Relaxed structures from a DFT study of these cases:
- an N vacancy with added 2 H near the interface of Al2O3 on GaN(0001)
- an N vacancy near the interface of Al2O3 on GaN(0001)

They can include metastable forms and reference structures, such as a clean host or a free molecule. Learned potentials proposed many of the starting structures, and made any amorphous part.

A periodic cell (Al52Ga75H6N74O79, charge +3), relaxed in r2SCAN:
286
Lattice="11.4785 0 0 -0.4415 11.47 0 -0.3313 -0.3754 23.6772" pbc="T T T"
N 0.789 10.096 0.01
N 8.739 2.486 0.116
N 2.54 3.996 0.067
N 9.994 7.826 0.078
N 6.963 8.496 0.128
N 6.548 0.166 0.209
N 0.326 1.696 0.181
N 10.978 4.771 0.154
N 4.71 6.272 0.217
N 3.91 9.375 0.195
N 9.156 10.887 0.243
N 1.678 7.061 0.255
H 7.676 5.493 0.438
Ga 5.134 1.452 0.684
Ga 2.153 2.189 0.709
Ga 2.536 10.633 0.748
Ga 8.309 0.704 0.849
Ga 10.495 3.002 0.819
Ga 7.296 3.593 0.781
Ga 4.301 4.451 0.775
Ga 1.286 5.235 0.829
Ga 0.322 8.374 0.761
Ga 8.701 9.077 0.841
Ga 5.663 9.833 0.838
Ga 10.967 11.341 0.785
Ga 9.894 6.119 0.912
Ga 6.388 6.845 0.914
Ga 3.436 7.608 0.853
N 5.182 1.44 2.655
N 2.106 2.201 2.668
N 10.497 2.97 2.739
N 7.392 3.727 2.693
N 4.303 4.483 2.718
N 0.322 8.324 2.707
N 2.533 10.619 2.7
N 10.946 11.374 2.718
N 8.283 0.693 2.76
N 1.227 5.26 2.752
N 9.619 6.028 2.762
N 6.511 6.789 2.789
N 3.423 7.568 2.771
N 8.719 9.085 2.762
N 5.651 9.851 2.756
Ga 6.503 0.185 3.378
Ga 3.421 0.93 3.353
Ga 0.357 1.684 3.375
Ga 8.734 2.466 3.404
Ga 5.614 3.204 3.37
Ga 2.542 3.964 3.386
Ga 10.957 4.731 3.427
Ga 7.837 5.5 3.387
Ga 4.72 6.264 3.407
Ga 1.649 7.054 3.399
Ga 10.054 7.84 3.426
Ga 6.964 8.593 3.436
Ga 3.862 9.363 3.39
Ga 0.784 10.105 3.388
Ga 9.178 10.882 3.394
N 6.51 0.178 5.311
N 3.416 0.932 5.299
N 0.339 1.686 5.316
N 8.729 2.464 5.332
N 5.634 3.219 5.302
N 2.531 3.978 5.326
N 10.933 4.745 5.349
N 7.843 5.512 5.311
N 4.743 6.283 5.33
N 1.647 7.043 5.333
N 10.051 7.809 5.346
N 3.86 9.354 5.324
N 0.772 10.095 5.323
N 9.172 10.876 5.329
N 6.96 8.589 5.353
Ga 11.381 -0.096 5.991
Ga 8.277 0.671 5.976
Ga 5.176 1.437 5.962
Ga 2.095 2.193 5.988
Ga 10.501 2.953 5.992
Ga 7.396 3.73 5.97
Ga 4.303 4.49 5.952
Ga 1.219 5.261 6
Ga 9.603 6.022 5.983
Ga 6.519 6.795 5.962
Ga 3.413 7.569 5.965
Ga 0.339 8.321 6.002
Ga 8.735 9.097 5.995
Ga 5.622 9.871 5.976
Ga 2.53 10.623 5.976
N -0.089 -0.108 7.935
N 8.278 0.664 7.917
N 5.164 1.442 7.897
N 2.085 2.191 7.939
N 10.504 2.946 7.936
N 7.396 3.732 7.906
N 4.303 4.503 7.882
N 9.593 6.016 7.917
N 6.525 6.814 7.892
N 3.408 7.569 7.901
N 0.337 8.306 7.941
N 8.75 9.092 7.928
N 5.617 9.882 7.911
N 2.515 10.618 7.915
N 1.205 5.256 7.955
Ga 8.725 2.446 8.545
Ga 5.619 3.221 8.519
Ga 2.556 3.975 8.544
Ga 4.752 6.299 8.49
Ga 6.961 8.617 8.521
Ga 3.847 9.359 8.544
Ga 6.498 0.201 8.573
Ga 3.414 0.914 8.577
Ga 0.329 1.656 8.617
Ga 10.895 4.741 8.575
Ga 7.822 5.524 8.552
Ga 1.663 7.047 8.586
Ga 10.053 7.789 8.578
Ga 0.775 10.079 8.618
Ga 9.183 10.882 8.585
N 5.611 3.238 10.448
N 4.761 6.32 10.408
N 6.97 8.67 10.449
N 6.469 0.258 10.523
N 3.39 0.899 10.527
N 8.727 2.45 10.477
N 2.584 3.972 10.502
N 10.862 4.737 10.546
N 7.785 5.529 10.504
N 10.053 7.76 10.522
N 3.838 9.369 10.477
N 9.204 10.897 10.527
N 0.319 1.623 10.602
N 1.682 7.013 10.568
N 0.781 10.012 10.579
Ga 7.38 3.714 11.038
Ga 1.205 5.203 11.021
Ga 2.103 2.188 11.123
Ga 10.462 2.921 11.129
Ga 4.363 4.557 11.058
Ga 6.488 6.87 11.058
Ga 3.473 7.586 11.085
Ga 8.76 9.119 11.068
Ga 5.611 9.928 11.068
Ga 8.266 0.673 11.189
Ga 5.109 1.514 11.182
Ga 9.518 6.023 11.205
Ga 0.324 8.227 11.242
Ga 2.519 10.59 11.213
Ga -0.522 11.265 11.307
H 8.314 0.637 12.725
O 6.539 7.405 12.825
O 7.323 3.341 12.862
O 4.811 4.799 12.892
O 1.053 4.977 12.863
O 3.868 7.527 12.891
O 9.057 9.005 12.905
O 5.299 10.034 12.879
O 4.672 1.978 12.985
O 1.851 2.357 12.96
O 8.987 6.171 13.047
O 10.42 2.973 13.084
O 0.209 7.832 13.139
O -0.256 10.701 13.12
O 2.53 10.786 13.094
Al 8.099 7.721 13.603
Al 5.631 3.33 13.727
Al 0.596 3.45 13.725
Al 5.263 8.426 13.786
Al 8.748 2.884 13.879
Al 4.054 6.075 13.887
Al 0.844 6.368 13.93
Al 10.567 9.196 14.038
Al 4.128 10.933 13.971
Al 3.01 2.297 14.32
Al 1.134 11.051 14.343
Al 9.354 5.744 14.729
O 2.449 6.178 14.728
O 8.702 1.336 14.783
O 6.95 8.646 14.834
O 4.149 3.579 14.933
O -0.325 5.392 14.925
O 5.593 0.494 14.995
O 9.62 7.634 15.013
O 4.263 9.447 14.987
O 8.999 4.068 15.138
O 5.079 6.848 15.079
O 0.486 0.724 15.247
O 3.146 0.673 15.159
O 6.706 2.998 15.201
O 1.457 3.084 15.266
O 0.661 9.517 15.272
O 9.445 10.243 15.261
Al 10.203 0.506 15.398
Al 7.058 1.212 15.591
O 7.621 6.006 15.68
Al 7.902 9.71 15.903
Al 6.499 7.341 16.098
Al 7.5 4.269 16.235
Al 4.544 0.859 16.477
Al 2.509 6.535 16.451
Al 0.695 2.059 16.592
Al 4.275 3.958 16.631
O 7.24 11.138 16.571
Al -0.157 5.287 16.709
Al 4.115 9.206 16.674
O 10.383 1.571 16.808
O 0.798 6.762 16.819
Al 9.549 7.743 16.788
O 2.698 8.219 16.884
Al 0.937 8.835 16.902
O 7.95 8.357 17.079
O 6.16 1.496 17.214
O 3.807 2.371 17.245
O 5.879 4.543 17.218
O 9.807 6.085 17.294
O 3.186 5.199 17.387
O 5.38 8.094 17.359
O 0.136 3.727 17.484
O 4.038 10.794 17.482
O 10.701 8.778 17.588
O 8.565 3.914 17.735
Al 9.521 2.488 17.996
Al 7.124 0.387 18.079
O 1.524 1.457 18.155
O 1.547 9.815 18.441
O 8.479 1.222 18.739
Al 9.089 5.413 18.792
Al 3.205 2.288 18.889
Al 5.794 4.639 18.971
Al 5.083 7.685 19.048
Al 1.534 -0.049 19.163
Al 10.258 9.301 19.243
Al 0.327 3.486 19.348
O 5.935 10.813 19.299
O -0.632 11.037 19.307
O 2.154 3.686 19.394
Al 2.935 5.322 19.354
O 4.647 6.014 19.362
O 3.794 8.845 19.449
O 8.674 10.165 19.384
Al 4.114 10.679 19.36
O 10.538 2.25 19.462
O 10.74 4.996 19.529
O 1.708 6.651 19.45
Al 9.859 0.526 19.641
O 3.401 0.611 19.599
O 7.431 5.16 19.573
Al 1.99 8.472 19.64
O 4.816 3.308 19.658
O 9.573 7.244 19.816
Al 7.123 9.651 19.85
Al -0.09 6.663 19.951
O 6.533 8.029 19.96
O 0.187 8.51 20.107
O 1.596 -0.275 21.119
Al 7.453 4.572 21.224
O 6.942 2.711 21.28
O 0.552 3.552 21.325
O 3.046 5.147 21.311
O 4.017 10.665 21.346
O 9.278 0.648 21.392
Al 5.178 3.049 21.529
O 2.075 8.666 21.475
O 3.453 2.3 21.571
O 9.072 3.912 21.619
O 7.268 9.669 21.636
Al 3.167 0.471 21.66
O 5.762 4.847 21.689
O -0.449 6.294 21.701
O 4.792 7.655 21.745
O 10.045 9.299 21.66
Al 0.507 9.602 21.747
Al 2.246 3.634 21.842
Al 9.666 7.473 21.752
Al 8.481 2.177 21.927
Al 10.717 4.543 21.944
O 7.899 6.611 21.88
Al 6.559 8.024 21.862
Al 4.423 5.938 22.04
Al 3.67 9.048 22.02
Al 8.773 10.465 22.102
H -0.01 1.319 22.836
H 7.913 6.47 22.844
H 6.223 -0.279 22.867
H 1.344 6.686 22.912
N 3.082 0.513 23.641
N 5.274 2.853 23.636

A periodic cell (Al52Ga75H6N74O79, charge +3), relaxed in r2SCAN:
286
Lattice="11.4785 0 0 -0.4415 11.47 0 -0.3313 -0.3754 23.6772" pbc="T T T"
N 0.782 10.116 0.007
N 3.399 0.898 0.07
N 8.675 2.504 0.083
N 2.534 3.995 0.081
N 10.902 4.796 0.061
N 6.521 0.175 0.243
N 0.31 1.706 0.18
N 4.723 6.261 0.193
N 1.665 7.069 0.234
N 6.967 8.511 0.165
N 3.893 9.383 0.186
N 5.63 3.255 0.288
N 10.037 7.852 0.297
N 9.128 10.896 0.286
H 7.843 5.449 0.523
Ga 5.135 1.42 0.803
Ga 2.118 2.212 0.76
Ga 10.451 3.016 0.751
Ga 4.25 4.515 0.843
Ga 1.216 5.242 0.772
Ga 3.443 7.598 0.822
Ga 0.356 8.395 0.835
Ga 5.652 9.83 0.84
Ga 2.52 10.611 0.789
Ga 10.946 11.35 0.796
Ga 8.284 0.735 0.867
Ga 7.399 3.685 0.888
Ga 9.774 6.076 0.911
Ga 6.383 6.869 0.907
Ga 8.674 9.096 0.915
N 5.177 1.445 2.734
N 2.1 2.215 2.702
N 10.486 2.985 2.702
N 1.211 5.272 2.717
N 2.531 10.629 2.731
N 10.945 11.386 2.732
N 8.278 0.712 2.783
N 7.405 3.748 2.781
N 4.291 4.503 2.768
N 9.613 6.033 2.788
N 6.516 6.795 2.791
N 3.428 7.575 2.755
N 0.348 8.349 2.76
N 8.715 9.103 2.821
N 5.646 9.863 2.767
Ga 6.51 0.185 3.415
Ga 3.41 0.94 3.394
Ga 0.339 1.705 3.377
Ga 8.748 2.477 3.436
Ga 5.615 3.224 3.409
Ga 2.522 3.99 3.401
Ga 10.951 4.74 3.42
Ga 7.845 5.527 3.434
Ga 4.726 6.286 3.423
Ga 1.66 7.054 3.401
Ga 10.064 7.844 3.433
Ga 3.862 9.366 3.401
Ga 0.785 10.128 3.426
Ga 9.177 10.902 3.418
Ga 6.956 8.602 3.455
N 6.52 0.191 5.343
N 3.42 0.949 5.331
N 0.342 1.706 5.322
N 5.642 3.236 5.336
N 2.533 3.998 5.339
N 7.853 5.535 5.348
N 4.755 6.304 5.344
N 1.659 7.053 5.338
N 3.867 9.37 5.336
N 8.746 2.477 5.361
N 10.944 4.758 5.35
N 10.064 7.823 5.356
N 6.966 8.604 5.371
N 0.781 10.12 5.355
N 9.183 10.895 5.351
Ga 11.389 -0.071 6.01
Ga 8.29 0.685 5.998
Ga 5.185 1.452 5.986
Ga 2.097 2.213 5.997
Ga 10.516 2.974 6.012
Ga 7.411 3.748 5.987
Ga 4.308 4.512 5.962
Ga 1.225 5.278 6.013
Ga 9.621 6.04 5.995
Ga 6.529 6.814 5.983
Ga 3.422 7.585 5.974
Ga 0.35 8.336 6.007
Ga 8.749 9.11 6.002
Ga 5.63 9.882 5.995
Ga 2.542 10.639 6.001
N 8.295 0.678 7.936
N 5.182 1.46 7.922
N 2.101 2.214 7.947
N 7.424 3.752 7.918
N 4.321 4.524 7.89
N 9.62 6.037 7.926
N 6.548 6.83 7.906
N 3.427 7.591 7.905
N 0.355 8.329 7.946
N 8.773 9.108 7.935
N 5.635 9.895 7.928
N 2.539 10.643 7.94
N -0.072 -0.079 7.954
N 10.529 2.969 7.956
N 1.225 5.277 7.968
Ga 5.645 3.248 8.516
Ga 4.772 6.322 8.492
Ga 6.987 8.63 8.529
Ga 6.517 0.21 8.583
Ga 3.425 0.946 8.595
Ga 0.356 1.681 8.637
Ga 8.748 2.462 8.551
Ga 2.577 3.993 8.553
Ga 10.917 4.768 8.594
Ga 7.853 5.546 8.561
Ga 1.684 7.074 8.588
Ga 10.075 7.806 8.593
Ga 3.867 9.373 8.558
Ga 0.792 10.101 8.62
Ga 9.202 10.895 8.596
N 5.654 3.266 10.444
N 4.791 6.347 10.4
N 6.493 0.257 10.539
N 8.76 2.462 10.479
N 2.619 3.991 10.509
N 7.832 5.55 10.507
N 10.084 7.778 10.535
N 7.004 8.676 10.45
N 3.864 9.382 10.492
N 9.226 10.909 10.536
N 3.405 0.953 10.558
N 0.358 1.653 10.629
N 10.898 4.769 10.561
N 1.709 7.051 10.559
N 0.808 10.048 10.576
Ga 7.428 3.742 11.024
Ga 4.4 4.589 11.049
Ga 1.246 5.241 11.004
Ga 5.154 1.538 11.133
Ga 10.494 2.954 11.124
Ga 6.523 6.874 11.062
Ga 3.498 7.593 11.104
Ga 8.784 9.127 11.087
Ga 5.647 9.913 11.07
Ga 8.297 0.687 11.19
Ga 2.112 2.244 11.188
Ga 0.354 8.267 11.236
Ga 2.549 10.62 11.191
Ga -0.061 -0.178 11.305
Ga 9.55 6.047 11.262
H 8.327 0.657 12.725
O 1.223 5.046 12.839
O 6.596 7.374 12.822
O 4.769 2.084 12.948
O 7.397 3.389 12.855
O 4.885 4.852 12.858
O 3.862 7.459 12.906
O 9.079 8.995 12.913
O 5.356 9.919 12.884
O 10.468 3.015 13.046
O 1.898 2.465 13.099
O 9.032 6.164 13.092
O 0.269 7.928 13.14
O -0.229 10.76 13.107
O 2.6 10.863 13.066
Al 8.149 7.687 13.638
Al 5.744 3.451 13.688
Al 8.825 2.893 13.845
Al 0.571 3.61 13.774
Al 5.308 8.299 13.799
Al 4.013 6.011 13.946
Al 0.892 6.441 13.885
Al 4.187 10.759 13.936
Al 10.582 9.223 14.034
Al 3.354 2.23 14.08
Al 1.165 11.21 14.291
O -0.306 5.43 14.721
O 8.708 1.348 14.756
O 2.421 6.235 14.815
O 5.559 0.439 14.916
O 4.115 3.702 14.861
Al 9.39 5.766 14.851
O 6.979 8.596 14.854
O 4.227 9.327 14.972
O 3.103 0.773 15.118
O 9.061 4.018 15.139
O 5.113 6.805 15.057
O 9.673 7.669 15.066
O 0.448 0.854 15.169
O 6.67 2.97 15.19
O 9.491 10.235 15.216
O 0.797 9.72 15.255
Al 10.176 0.482 15.362
Al 7.048 1.153 15.531
O 0.889 3.407 15.525
O 7.593 5.94 15.579
Al 8.006 9.598 15.922
Al 6.534 7.281 16.105
Al 7.538 4.216 16.207
Al 4.52 0.804 16.417
Al -0.069 4.79 16.433
O 7.278 11.064 16.502
Al 0.544 1.976 16.62
Al 4.357 3.985 16.588
Al 2.357 6.419 16.575
Al 4.039 9.079 16.653
O 10.341 1.285 16.922
O 9.796 5.777 16.896
Al 9.702 7.569 16.932
O 2.517 8.168 16.94
Al 1.021 9.223 16.904
O 3.789 2.38 17.059
O 0.769 6.148 17.1
O 8.039 8.234 17.075
O 6.136 1.383 17.154
O 5.943 4.585 17.175
O 5.345 8.042 17.342
O 3.295 5.176 17.42
O 10.847 8.857 17.431
O 3.934 10.716 17.39
O -0.195 3.438 17.669
O 8.514 3.759 17.722
Al 7.163 0.311 18.012
Al 9.611 2.425 18.042
O 1.575 1.317 18.141
Al 9.139 5.33 18.531
O 1.603 9.95 18.528
Al 3.069 2.289 18.622
O 8.442 1.19 18.763
Al 5.861 4.765 18.931
O 9.754 7.203 18.982
Al 5.071 7.704 19.054
Al 10.192 9.185 19.093
Al 1.323 -0.067 19.232
O 5.908 10.751 19.209
O 2.077 3.638 19.305
Al 4.099 10.689 19.268
O 10.727 10.941 19.339
O 4.76 3.451 19.393
Al 2.963 5.266 19.357
O 7.513 5.304 19.428
O 4.659 6.049 19.401
O 3.764 8.85 19.437
O 8.62 10.063 19.362
O 4.01 0.958 19.481
Al 0.245 3.436 19.467
O 1.722 6.628 19.529
O 10.547 2.1 19.609
O 10.609 4.904 19.62
Al 1.964 8.443 19.649
Al 9.751 0.45 19.703
Al -0.148 6.643 19.794
Al 7.066 9.64 19.888
O 6.503 8.026 19.965
O 0.123 8.515 20.068
Al 4.982 2.168 20.539
O 1.61 -0.205 21.065
Al 7.63 5.221 21.185
O 6.517 2.002 21.297
O 3.125 5.062 21.279
O 3.902 10.688 21.317
O 9.148 0.615 21.423
O 0.552 3.617 21.351
O 2.029 8.701 21.468
O 3.429 2.201 21.561
O 8.818 3.902 21.56
O 10.838 6.358 21.573
O 6.022 5.034 21.712
O 10.002 9.272 21.743
Al 0.451 9.586 21.72
O 7.189 9.692 21.666
Al 10.563 4.547 21.798
O 8.073 6.857 21.766
O 4.794 7.656 21.774
Al 3.11 0.43 21.861
Al 8.169 2.144 21.854
Al 2.283 3.613 21.861
Al 6.609 7.98 21.89
Al 4.533 5.869 21.977
Al 3.658 9.029 21.995
Al 9.662 7.531 22.141
Al 8.698 10.457 22.147
H -0.021 1.328 22.835
H 6.196 -0.214 22.898
H 1.327 6.73 22.89
H 5.39 2.901 22.951

A periodic cell (Al52Ga75H6N74O79, charge +3), relaxed in r2SCAN:
286
Lattice="11.4785 0 0 -0.4415 11.47 0 -0.3313 -0.3754 23.6772" pbc="T T T"
N 5.623 3.25 0.008
N 0.809 10.074 0.026
N 8.772 2.467 0.134
N 2.543 3.99 0.051
N 6.563 0.168 0.219
N 0.345 1.677 0.206
N 4.778 6.25 0.191
N 1.693 7.037 0.237
N 6.998 8.525 0.154
N 3.924 9.355 0.17
N 10.065 7.791 0.274
N 9.182 10.86 0.274
N 10.928 4.75 0.396
H 7.982 5.582 0.505
Ga 5.159 1.449 0.696
Ga 2.17 2.183 0.713
Ga 2.56 10.62 0.739
Ga 7.325 3.519 0.819
Ga 4.312 4.459 0.785
Ga 1.3 5.233 0.847
Ga 3.471 7.583 0.822
Ga 0.374 8.355 0.839
Ga 5.674 9.838 0.825
Ga 10.993 11.316 0.808
Ga 8.327 0.678 0.86
Ga 10.49 2.918 0.891
Ga 6.421 6.891 0.918
Ga 8.721 9.072 0.898
Ga 9.658 6.075 0.975
N 5.203 1.441 2.667
N 2.126 2.198 2.676
N 7.413 3.724 2.717
N 4.315 4.485 2.728
N 2.558 10.619 2.698
N 10.971 11.367 2.743
N 8.303 0.687 2.777
N 10.515 2.951 2.797
N 1.247 5.257 2.768
N 9.623 6.021 2.85
N 6.536 6.786 2.793
N 3.447 7.559 2.751
N 0.365 8.322 2.765
N 8.742 9.082 2.811
N 5.667 9.85 2.753
Ga 6.521 0.179 3.387
Ga 3.443 0.928 3.359
Ga 0.384 1.673 3.404
Ga 8.748 2.455 3.44
Ga 5.627 3.206 3.382
Ga 2.559 3.962 3.4
Ga 7.847 5.498 3.433
Ga 4.742 6.265 3.408
Ga 1.685 7.045 3.422
Ga 3.882 9.357 3.384
Ga 0.817 10.108 3.414
Ga 9.201 10.881 3.42
Ga 10.974 4.732 3.452
Ga 10.084 7.83 3.455
Ga 6.979 8.595 3.451
N 6.526 0.182 5.323
N 3.436 0.936 5.308
N 0.363 1.688 5.341
N 5.65 3.224 5.315
N 2.55 3.981 5.339
N 7.852 5.514 5.348
N 4.762 6.29 5.334
N 3.877 9.357 5.324
N 0.797 10.104 5.347
N 8.745 2.467 5.363
N 10.956 4.747 5.375
N 1.673 7.043 5.354
N 10.075 7.815 5.374
N 6.977 8.593 5.368
N 9.194 10.883 5.353
Ga -0.075 -0.089 6.012
Ga 8.293 0.672 5.991
Ga 5.194 1.442 5.973
Ga 2.118 2.197 6
Ga 10.523 2.957 6.012
Ga 7.41 3.733 5.992
Ga 4.32 4.499 5.959
Ga 1.24 5.263 6.019
Ga 9.623 6.027 5.997
Ga 6.533 6.801 5.979
Ga 3.437 7.575 5.976
Ga 0.362 8.327 6.016
Ga 8.756 9.1 6.007
Ga 5.637 9.874 5.983
Ga 2.555 10.63 5.989
N 8.293 0.671 7.929
N 5.181 1.456 7.914
N 2.104 2.205 7.949
N 7.415 3.743 7.923
N 4.32 4.517 7.889
N 9.615 6.028 7.928
N 6.543 6.822 7.906
N 3.432 7.584 7.911
N 8.77 9.1 7.938
N 5.633 9.89 7.918
N 2.54 10.636 7.931
N -0.068 -0.09 7.956
N 10.524 2.958 7.957
N 1.226 5.267 7.974
N 0.357 8.323 7.954
Ga 5.636 3.241 8.523
Ga 4.771 6.311 8.502
Ga 6.982 8.625 8.524
Ga 6.515 0.205 8.575
Ga 3.425 0.936 8.592
Ga 0.354 1.673 8.634
Ga 8.742 2.454 8.551
Ga 2.577 3.984 8.556
Ga 10.911 4.759 8.593
Ga 7.849 5.539 8.563
Ga 1.684 7.065 8.589
Ga 10.073 7.797 8.594
Ga 3.866 9.371 8.558
Ga 0.798 10.094 8.625
Ga 9.201 10.89 8.59
N 4.781 6.335 10.418
N 6.992 8.676 10.446
N 6.481 0.256 10.53
N 8.74 2.461 10.479
N 5.63 3.267 10.454
N 2.604 3.985 10.513
N 7.819 5.547 10.509
N 10.074 7.773 10.535
N 3.854 9.388 10.496
N 9.22 10.909 10.526
N 3.395 0.946 10.555
N 0.345 1.652 10.625
N 10.881 4.764 10.56
N 1.699 7.045 10.561
N 0.808 10.047 10.584
Ga 7.406 3.74 11.028
Ga 1.229 5.234 11.001
Ga 5.141 1.532 11.134
Ga 10.474 2.949 11.123
Ga 4.374 4.582 11.077
Ga 6.517 6.875 11.061
Ga 3.486 7.596 11.095
Ga 8.776 9.129 11.073
Ga 5.639 9.916 11.069
Ga 8.286 0.682 11.185
Ga 2.1 2.234 11.185
Ga 0.342 8.264 11.236
Ga 2.542 10.627 11.213
Ga -0.071 -0.177 11.3
Ga 9.535 6.043 11.27
H 8.305 0.636 12.716
O 1.19 5.032 12.835
O 6.581 7.379 12.821
O 4.734 2.053 12.948
O 7.337 3.393 12.854
O 4.772 4.815 12.928
O 3.845 7.501 12.9
O 9.064 9.016 12.898
O 5.35 9.94 12.887
O 10.428 3.012 13.045
O 1.873 2.43 13.095
O 9.001 6.171 13.099
O 0.247 7.928 13.137
O -0.239 10.765 13.099
O 2.597 10.926 13.104
Al 8.142 7.711 13.63
Al 5.683 3.417 13.718
Al 8.769 2.901 13.844
Al 0.55 3.583 13.75
Al 5.305 8.318 13.8
Al 3.976 6.073 13.941
Al 0.857 6.433 13.874
Al 10.559 9.242 14.031
Al 4.189 10.759 13.953
Al 3.318 2.162 14.093
Al 1.125 11.225 14.31
O 8.643 1.34 14.725
O -0.343 5.459 14.721
O 2.391 6.228 14.81
O 6.951 8.615 14.841
Al 9.351 5.778 14.871
O 5.48 0.464 14.96
O 4.091 3.533 14.963
O 5.088 6.832 15.048
O 4.228 9.337 14.989
O 9.011 4.03 15.131
O 9.611 7.698 15.05
O 3.012 0.808 15.236
O 0.382 0.855 15.164
O 6.655 2.955 15.178
O 0.766 9.721 15.237
O 9.45 10.255 15.206
Al 10.106 0.505 15.359
Al 7 1.152 15.545
O 0.87 3.423 15.492
O 7.525 5.93 15.633
Al 7.964 9.628 15.914
Al 6.504 7.306 16.102
Al 7.473 4.201 16.198
Al -0.086 4.818 16.415
Al 4.461 0.826 16.5
O 7.244 11.087 16.518
Al 0.49 1.991 16.583
Al 2.332 6.431 16.57
Al 4.256 3.899 16.669
Al 4.034 9.084 16.673
O 9.762 5.821 16.835
O 10.25 1.362 16.885
Al 9.659 7.62 16.925
O 2.507 8.174 16.908
Al 1.01 9.231 16.888
O 0.735 6.185 17.104
O 7.987 8.267 17.064
O 6.12 1.407 17.171
O 5.87 4.475 17.222
O 3.802 2.334 17.383
O 3.254 5.189 17.435
O 5.322 8.013 17.352
O 10.823 8.9 17.391
O 3.951 10.711 17.433
O -0.19 3.462 17.623
O 8.462 3.802 17.705
Al 7.147 0.354 18.045
Al 9.565 2.482 18.052
O 1.27 1.475 18.254
Al 9.067 5.4 18.446
O 1.592 9.922 18.495
O 8.455 1.198 18.788
O 9.703 7.258 18.904
Al 5.903 4.64 18.965
Al 3.613 2.354 19.14
Al 5.096 7.647 19.063
Al 10.256 9.273 19.067
Al 0.595 2.95 19.181
O 5.901 10.763 19.222
Al 1.509 -0.012 19.261
Al 4.083 10.625 19.321
O 2.305 3.602 19.387
O 10.561 4.972 19.378
Al 2.948 5.315 19.352
O 4.704 5.963 19.422
O 3.765 8.779 19.431
O 8.671 10.107 19.356
O -0.647 10.992 19.353
O 7.508 5.283 19.474
O 1.719 6.626 19.495
O 3.408 0.611 19.582
O 10.486 2.207 19.631
Al -0.167 6.674 19.636
Al 1.956 8.438 19.63
Al 9.817 0.464 19.681
O 5.051 3.279 19.734
Al 7.103 9.662 19.857
O 6.53 8.044 19.952
O 0.127 8.485 20.016
Al 10.575 4.432 21.022
O 1.596 -0.262 21.155
O 0.588 3.536 21.214
Al 7.646 5.149 21.219
O 3.137 5.106 21.31
O 3.992 10.608 21.308
O 9.329 0.579 21.445
O 6.771 2.013 21.423
O 10.804 6.221 21.448
O 3.511 2.289 21.513
O 2.04 8.654 21.456
Al 5.35 2.957 21.617
O 8.935 3.9 21.562
O 7.261 9.7 21.64
Al 3.206 0.446 21.673
O 5.98 4.792 21.711
O 10.045 9.171 21.746
Al 0.482 9.578 21.746
Al 2.274 3.632 21.821
O 8.03 6.788 21.79
O 4.855 7.62 21.756
Al 8.388 2.084 21.914
Al 6.653 8.021 21.882
Al 4.552 5.876 21.996
Al 3.674 8.987 21.983
Al 9.688 7.417 22.111
Al 8.793 10.409 22.13
H 6.262 -0.226 22.873
H -0.033 1.304 22.863
H 1.354 6.669 22.892
H 10.544 4.386 23.07
N 3.112 0.515 23.643
